First-principles data

amorphous InGaZnO4, O atom (neighbours Ga at 1.88 Å (which has 4 O), Ga at 1.90 Å (4 O), In at 2.12 Å (5 O); 2.72 Å from the defect) at an O vacancy (charge +1; the missing O was bonded to 2 In and 2 Ga; nearest metals In at 2.0 Å, Ga at 2.1 Å, Ga at 2.3 Å, In at 2.6 Å and Zn at 2.9 Å) by HSE06 on r2SCAN geometries (remark: not checked against measurements; a learned potential made the glass; it may ionize in a larger cell; this form is never the stable one in HSE06) → ¹⁷O isotropic hfcc -136 MHz, smallest-magnitude principal value of the ¹⁷O hyperfine tensor -122 MHz, ¹⁷O hyperfine tensor eigenvalue of second-largest magnitude -123 MHz, largest-magnitude principal component of the oxygen-17 hyperfine interaction -164 MHz